Calculations on atomic S on the stepped (321) facet of Mo (S areal density 1.8 nm⁻², minimum-energy site) with rev-vdW-DF2 yield a height of S above the clean surface's top atoms of 0.61 Å, a distance from S to the nearest Mo of 2.45 Å and a Bader charge of S of -0.87 e.